Q: What does r2SCAN+rVV10 give for Rb2NaNbTe4 in #121?
A: The effective hole mass parallel to the ab plane is 0.59 m_0 and the mh* along c is 1.8 m_0.